{"compound": "hydroxylated m-ZrO2(-111) slab carrying 4.5 bridging OH per nm²", "system": "reaction Ru(tmm)(CO)3 → Ru(tmm)(CO)2* + CO (Ru(tmm)(CO)3 = tricarbonyl(trimethylenemethane)ruthenium), surface cell area 1.33 nm²", "method": "rev-vdW-DF2//r²SCAN+rVV10", "remark": "r2SCAN+rVV10 missed its lab check on barriers", "activation barrier from the adsorbed state [eV]": 1.51, "apparent activation energy relative to the separated reactants [eV]": 0.92}
{"compound": "Ge(110) surface with its remaining dangling bonds terminated by H", "system": "reaction SiCl4(g) → SiCl3* + Cl* (dissociative adsorption) at two bonded surface atoms (bare Ge and bare Ge), 1.36 nm² supercell", "method": "RPBE//r²SCAN+rVV10", "remark": "r2SCAN+rVV10 missed its lab check on barriers", "activation energy from the adsorbed state [eV]": 0.89, "TS energy vs. separated reactants [eV]": 1.13, "Ea,rev [eV]": 1.39, "overall energy barrier (largest rise from any state to a later one) [eV]": 1.13}
{"compound": "a-HfO2 slab with 6.7 surface OH per nm²", "system": "reaction O-H* + HfCl4 → O-HfCl3* + HCl, surface cell area 1.19 nm²", "method": "rev-vdW-DF2//r²SCAN+rVV10", "remark": "r2SCAN+rVV10 missed its lab check on barriers; one patch of a glass that a learned potential made", "activation barrier from the adsorbed state [eV]": 1.05, "apparent activation energy relative to the separated reactants [eV]": -1.31}
{"compound": "HfSiO4 with an amorphous structure", "system": "reaction Hf-O + NH3 → Hf-NH2 + H-O of one molecule with one Hf-O bond, local geometry of one site picked for low-energy transition and final states: 1.97 Å bond from the attacked Hf (6 O ligands) to the leaving O (bound to 2 Hf, 107° apart)", "method": "PBE0-D3(BJ) on r²SCAN+rVV10 geometries", "remark": "barely checked against measurements; a learned potential made the glass; other bonds change too; probably about 0.2 eV too low, to judge by coupled cluster on molecules; the search is unsure in glasses with a metal; includes the molecule's move from another atom, where it may react more easily; the attacked bond doesn't fully break", "reaction barrier measured from the molecule's most stable state beside the bond [eV]": 1.78}
{"compound": "Cu2O(100) model of the Cu native oxide, with 5.6 bridging OH sites per nm²", "system": "reaction O-H* + MoCl5 → O-MoCl4* + HCl at a full inhibitor layer of (dimethylamino)trimethylsilane (bound by SiMe3(NMe2) + H* → SiC3H9* + C2H7N; 2.8 per nm²), surface cell area 1.43 nm²", "method": "optB88-vdW//r²SCAN+rVV10", "remark": "not checked against measurements; an unconfirmed saddle; its electronic state is in doubt; the adsorbed precursor is ionized, so this holds only at about one per cell", "activation barrier from the adsorbed state [eV]": 2.41}
{"compound": "α-cristobalite SiO2(101) terminated by 4.9 non-geminal single silanol groups per nm²", "system": "reaction O-SiMe3* + N2O → O-SiMe2(OMe)* + N2 (oxidant's insertion; following O-H* + SiMe3(NMe2) → O-SiMe3* + HNMe2; the grafted Si is bonded to one O of the surface), 1.63 nm² supercell", "method": "r²SCAN+rVV10", "remark": "not checked against measurements", "activation energy from the adsorbed state [eV]": 2.66, "TS energy vs. separated reactants [eV]": 2.35, "Ea,rev (from adsorbed products) [eV]": 5.54, "overall activation energy, largest rise from any state to a later one, with desorption included [eV]": 2.66}
{"compound": "clean GaN (11-20) facet", "system": "reaction In (adatom) + Ga (top layer) → In (top layer) + Ga (adatom) (an adatom's exchange into the top layer), 1.14 nm² supercell", "method": "rev-vdW-DF2//r²SCAN+rVV10", "remark": "not checked against measurements; its electronic state is in doubt", "activation energy Ea [eV]": 2.08, "Ea,rev [eV]": 0.87}
{"compound": "beta-Si3N4 (0001) surface, 6.0 NH2/nm² + 6.0 NH/nm²", "system": "reaction N-H* + Si(OEt)4 → N-Si(OEt)3* + EtOH (first ligand exchange), 1.50 nm² supercell", "method": "ωB97M-V//r²SCAN+rVV10", "remark": "r2SCAN+rVV10 missed its lab check on barriers; a higher saddle may lie on the way", "activation energy from the adsorbed state [eV]": 1.29, "TS energy vs. separated reactants [eV]": 0.40, "Ea,rev (from adsorbed products) [eV]": 0.91, "overall activation energy, largest rise from any state to a later one, with desorption included [eV]": 1.29}
{"compound": "H-terminated GaP(001)-(2×2)", "system": "reaction Zn(CH3)2(g) + H* → ZnCH3* + CH4(g) (exchange with a surface group; the molecule's C atom bonds to the surface group's H atom, and the rest of the molecule stays on the surface) at a surface P atom, every dimer bearing a single H, lateral cell area of 1.18 nm²", "method": "r²SCAN+rVV10", "remark": "not checked against measurements", "activation energy from the adsorbed state [eV]": 0.93, "TS energy vs. separated reactants [eV]": 0.39, "Ea,rev (from adsorbed products) [eV]": 1.71, "overall activation energy, largest rise from any state to a later one, with desorption included [eV]": 0.93}
{"compound": "OH-covered wurtzite CoO(0001) (5.7 bridging OH/nm²) as a model for the native oxide on Co", "system": "reaction MoCl5 → MoCl4* + Cl*, surface cell area 1.40 nm²", "method": "optB88-vdW//r²SCAN+rVV10", "remark": "r2SCAN+rVV10 missed its lab check on barriers; a higher saddle may lie on the way; a lower path may exist; includes a rearrangement of the surface; other bonds change too; this method nearly closes the oxide's gap", "activation barrier from the adsorbed state [eV]": 0.34}
{"compound": "amorphous WO3 with 4.1 OH per nm² (a model of tungsten's native oxide)", "system": "reaction O-H* + MoO2Cl2 → O-MoO2Cl* + HCl, 1.46 nm² cell", "method": "optB88-vdW//r²SCAN+rVV10", "remark": "r2SCAN+rVV10 missed its lab check on barriers; a lower path may exist; one patch of a glass that a learned potential made; other bonds change too", "activation barrier from the adsorbed state [eV]": 0.48, "apparent activation energy relative to the separated reactants [eV]": -0.28}
{"compound": "H-covered GaN(0001)-(2×2) surface with N adatoms", "system": "reaction CH3(g) + H* → CH4(g) (abstraction by a radical) at a surface N adatom, 1.05 nm² supercell", "method": "rev-vdW-DF2//r²SCAN+rVV10", "remark": "r2SCAN+rVV10 missed its lab check on barriers; a higher saddle may lie on the way; an electron probably moves on adsorption; the barrier may be largely the molecule's release from another site; the surface has already gained unpaired spins", "activation energy from the adsorbed state [eV]": 1.08}
{"compound": "hydrogenated amorphous silicon carbonitride (SiCN:H) with 39% H (modelled as Si36N22C28H54)", "system": "reaction Si-N + HBr → Si-Br + H-N of one molecule with one Si-N bond, at one 1.77 Å bond picked as typical, with the attacked Si bonded to 3 N and 1 C, and the leaving N to 3 Si at angles of 118° and 122° to the bond", "method": "PBE0-D3(BJ) on r²SCAN+rVV10 geometries", "remark": "barely checked against measurements; the glass is a bond-switching model; probably about 0.2 eV too low, to judge by coupled cluster on molecules; the highest of 2 saddles; the molecule is no longer intact at the start", "reaction barrier measured from the molecule's most stable state beside the bond [eV]": 0.84}
{"compound": "amorphous InGaZnO4 with 6.9 OH per nm²", "system": "reaction O-H* + O-Hf(NEtMe)3* → (O)2Hf(NEtMe)2* + HNEtMe (later ligand exchange; following O-H* + Hf(NEtMe)4 → O-Hf(NEtMe)3* + HNEtMe; the grafted Hf is bonded to two O of the surface), 1.16 nm² cell", "method": "rev-vdW-DF2//r²SCAN+rVV10", "remark": "r2SCAN+rVV10 missed its lab check on barriers; a higher saddle may lie on the way; may be largely strain; one patch of a glass that a learned potential made", "activation barrier relative to the start of the reaction pathway [eV]": 0.36, "Ea,rev (from adsorbed products) [eV]": 0.30}
{"compound": "a-Si:H (10% H, H12Si108 cell)", "system": "reaction Si-Si + H2O → Si-OH + H-Si of one molecule with one Si-Si bond, at one representative 2.37 Å bond, attacked Si coordinated to 4 Si, leaving Si coordinated to 4 Si at 90°, 96° and 116° to that bond", "method": "PBE0-D3(BJ) on r²SCAN+rVV10 geometries", "remark": "barely checked against measurements; a learned potential made the glass; probably about 0.2 eV too low, to judge by coupled cluster on molecules; the highest of 2 saddles; a higher saddle may lie on the way", "reaction barrier measured from the molecule's most stable state beside the bond [eV]": 1.25}
{"compound": "dimerized Si(100)-(2×1) with one terminal Si-Cl bond per dimer atom", "system": "etch step (*Si)2(*SiCl)SiCl + HCl(g) → (*Si)2SiCl2 + *SiHCl (HCl breaking the Si-Si dimer bond; biaxially strained by -2%), cell area 1.14 nm²", "method": "r²SCAN+rVV10", "remark": "this method missed its lab check on barriers", "activation energy from the adsorbed state [eV]": 1.80, "ETS (relative to separated reactants) [eV]": 1.63, "Ea,rev [eV]": 1.47, "overall energy barrier (largest rise from any state to a later one) [eV]": 1.80}
{"compound": "Mo(110)-(2×1)-O (0.5 ML, threefold hollow sites)", "system": "reaction Hf(NMe2)4 → Hf(NMe2)3* + NMe2* (Hf(NMe2)4 = tetrakis(dimethylamido)hafnium), surface cell area 1.12 nm²", "method": "RPBE//r²SCAN+rVV10", "remark": "r2SCAN+rVV10 missed its lab check on barriers; from a constrained structure, not a true saddle; the adsorbed molecule has a nearly broken bond", "activation barrier from the adsorbed state [eV]": 0.31}
{"compound": "clean TiN (100) facet", "system": "reaction SiMe2Cl2 → SiMe2Cl* + Cl* (SiMe2Cl2 = dichlorodimethylsilane), surface cell area 1.16 nm²", "method": "rev-vdW-DF2//r²SCAN+rVV10", "remark": "r2SCAN+rVV10 missed its lab check on barriers; a lower path may exist", "activation barrier from the adsorbed state [eV]": 0.21, "apparent activation energy relative to the separated reactants [eV]": -1.10}
{"compound": "otherwise clean Si(001)-(2×1) with all first-layer atoms being Ge", "system": "reaction SiHCl2* → SiHCl* + Cl* (decomposition of an adsorbed fragment; the group's Cl moves to a surface Ge atom that is three or more bonds from its site, and its Si atom bonds to a surface Ge atom that is two bonds from its site) at the two atoms of one dimer (Ge-SiHCl2 and Ge-H), 2.36 nm² supercell", "method": "RPBE//r²SCAN+rVV10", "remark": "r2SCAN+rVV10 missed its lab check on barriers; a state with two lone dangling bonds may have a lower, spin-polarized form", "activation energy Ea [eV]": 1.10, "Ea,rev [eV]": 0.42}
{"compound": "clean AlN(000-1) 2x2, Al adatom model", "system": "reaction SiH4(g) → SiH3* + H* (dissociative adsorption; SiH3 goes to the Al adatom and H to the N rest atom) at an adatom and the nearest rest atom (bare Al and bare N), 1.00 nm² supercell", "method": "ωB97M-V//r²SCAN+rVV10", "remark": "r2SCAN+rVV10 missed its lab check on barriers; a lower path may exist", "activation energy from the adsorbed state [eV]": 0.33, "TS energy vs. separated reactants [eV]": -0.35, "Ea,rev [eV]": 2.31}
{"compound": "non-crystalline Ta2O5 with 4.7 OH groups per square nanometre and Ru(EtCp) grafted onto O by reaction of 1,1′-diethylruthenocene with a surface O-H group (EtCpH eliminated)", "system": "reaction Ru(EtCp)* + H2 → RuH(EtCp)* + H* (with that H on an atom that held the fragment), surface cell area 1.27 nm²", "method": "rev-vdW-DF2//r²SCAN+rVV10", "remark": "not checked against measurements; one patch of a glass that a learned potential made; the adsorbed molecule has a nearly broken bond; the slab has a lower form", "activation barrier from the adsorbed state [eV]": 1.19}
{"compound": "H-passivated InN(0001), except at the reaction site", "system": "reaction In(CH3)3(g) + NH2* → NH(In(CH3)2)* + CH4(g) (exchange with a surface group; the two bonds swap partners) at a surface In atom, θ(H) = 3/4, H adsorbed on a neighbouring In atom, in-plane cell area 1.30 nm²", "method": "RPBE//r²SCAN+rVV10", "remark": "not checked against measurements; a lower path may exist; the surface rearranged as it relaxed", "activation energy from the adsorbed state [eV]": 1.15, "TS energy vs. separated reactants [eV]": 1.46, "Ea,rev (from adsorbed products) [eV]": 1.92, "overall activation energy, largest rise from any state to a later one, with desorption included [eV]": 1.46}
{"compound": "amorphous Al2O3 with 7.2 OH per nm²", "system": "reaction C4H7O2* + H* → nPrCOOH at a full inhibitor layer of butanoic acid (bound by nPrCOOH + OH* → C4H7O2* + H2O; 4.5 per nm²), 1.11 nm² cell", "method": "r²SCAN+rVV10", "remark": "this method missed its lab check on layers' densities and losses; one patch of a glass that a learned potential made; the slab has a lower form", "reaction barrier [eV]": 1.27, "energy of reaction to the adsorbed products [eV]": 0.98}
{"compound": "bare (0001) face of ruthenium", "system": "reaction SiMe3(NEt2) → C7H18NSi* + H* (by C-H scission; SiMe3(NEt2) = (diethylamino)trimethylsilane), surface cell area 1.01 nm²", "method": "RPBE//r²SCAN+rVV10", "remark": "r2SCAN+rVV10 missed its lab check on barriers", "activation barrier from the adsorbed state [eV]": 0.75, "apparent activation energy relative to the separated reactants [eV]": 1.91}
{"compound": "Au(111) at zero adsorbate coverage", "system": "etch step CHF3(g) → CHF2 (on 1 Au) + F (on 2 Au) (CHF3 breaking its C-F bond), 1.16 nm² supercell", "method": "RPBE//r²SCAN+rVV10", "remark": "not checked against measurements; a structure isn't fully relaxed", "activation energy from the adsorbed state [eV]": 2.96, "ETS relative to the separated reactants [eV]": 3.09, "reverse reaction barrier [eV]": 0.90, "overall barrier (largest rise from any state to a later one) [eV]": 3.09}